CaSn₂BiSb in P2₁/m by PBEsol => average DOS within approximately ±0.4 eV of the Fermi level 0.452 states/eV per atom, CaSn₂Bi₂–CaSn₂Sb₂ mixing energy (Cmcm endmembers as reference) -3.510 meV atom⁻¹
Mo₄Cr₃ (100) surface in I4/mmm, 4.5 Å thick layer by PET-OMat-S (machine-learned potential) => E_surf 3.04 J/m^2
Cs₂Ni₃S₄ (110) surface in Fmmm, 10.1 Å thick layer by HISS => E_vac − E_VBM 3.97 eV
CdZnSn2Sb4 in Ama2 by MACE-MPA-0 (machine-learned potential) => formation energy -0.02 eV per atom
Sn₆AsP₂Se₆ in C2/m by r2SCAN+D3(BJ) => average volume per atom 24.7 Å³/atom
MgVO₃ (010) surface in Cmcm, 5.1 Å thick layer by PBEsol => E_surf 0.82 J/m^2
CrCo₃ (111) surface in Pm-3m, 6.0 Å thick layer by r2SCAN (remark: doubtful: the cells may be in different spin or electronic states, so their differences needn't come from the stated change) => magnetic moment 1.18 μB/atom
CdZnS₂ (100) surface in P-4m2, 13.8 Å thick layer by r2SCAN => EA 4.05 eV
Sc4CS3 in I4/mmm, Se substituting for S (site 2 of 2), 1 in 12 by r2SCAN => a-axis lattice constant 5.108 angstrom, c 10.31 angstrom, average nearest-neighbor distance at the 6-coordinate dopant site 2.637 angstrom, per-atom volume change ΔV/V_0 1.119 %
YPo (10-10) surface in Fm-3m, 6.3 Å thick layer by r2SCAN => work function 3.28 eV
MnRu₅Ga₄ (101) surface in P4/mmm, 11.7 Å thick layer by r2SCAN+rVV10 (remark: doubtful) => magnetic moment 0.35 μB/atom
La4GePTe2 in P2/m, neutral Te-on-Ge antisite, 32-atom cell, from the pure elements by LDA (remark: doubtful: it includes the strain energy of another functional's geometry) => ΔE_f -1.67 eV
YRuGa₅ in P4/mmm, Ag on the Ru site (Ag_Ru), 1 out of 4 by PBEsol => energy of substitution 1.31 eV
Pb₆S₄SeTe in Cm, neutral Pb-site vacancy (V_Pb) (next to 3 S and 2 Te), simulation box of 36 atoms by r2SCAN+rVV10 => calculated max. energy gap near E_F 0.956 eV, calculated gap between the highest occupied and lowest unoccupied levels 0.956 eV
Fe₃Te₈ in R-3, Mn on the Fe site (Mn_Fe), 1 out of 9 by PBEsol => energy of substitution 0.12 eV
Ca₂RuSi₂ (010) surface in C2/m, 6.4 Å thick layer by HSE06 => average DOS within approximately ±0.2 eV of the Fermi level 0.229 states/eV per atom
BaPt2Zn4 in P42/mnm, (100) surface, 3.9 Å film by r2SCAN => ⟨d_NN⟩ 2.554 angstrom, extent of the slab's atomic coordinates along the surface normal 4.001 angstrom, smallest interatomic separation 2.449 angstrom
ScInAl₂N₄ in C2/m by TM (remark: doubtful) => directional harmonic mean hole mass ⟨1/m_h*⟩⁻¹ 0.536 m0
Y₃CuAl₃Ge₂ in P-62m by PBEsol => elastic modulus C33 170.5 GPa, elastic modulus C44 84.06 GPa, isotropic Poisson ratio (VRH) 0.233, speed of sound (longitudinal, polycrystalline) 5.591 km s⁻¹, polycrystalline shear wave velocity 3.298 km s⁻¹, Debye temperature from elastic constants 406.6 K
Pd₆Ag₅Sn in P2/m, neutral Pd on the Ag site (Pd_Ag) (next to 2 Ag, 8 Pd and 2 Sn), simulation box of 24 atoms by r2SCAN => average DOS within approximately ±0.4 eV of the Fermi level 0.330 states/eV per atom
LaRu2Ga2B in P4/mmm, Cd substituting for Ga, 1 in 8 by PBEsol => average DOS within approximately ±0.4 eV of the Fermi level 0.382 states/eV per atom
Ga₂GeO₅ in Pnnm, C on the Ga site (C_Ga) (5-fold site), 1 out of 8 by PBEsol => energy of substitution 5.35 eV
LiVSe₂ in R3m, Fe on the vanadium site (Fe_V), 1 out of 7 by r2SCAN+rVV10 => total spin moment per cell 15 μB, highest spin moment of any atom 3.502 μB
MnFe₃Ni₆ in P2₁/m by PET-OMat-S (machine-learned potential) => average volume per atom 11.3 Å³/atom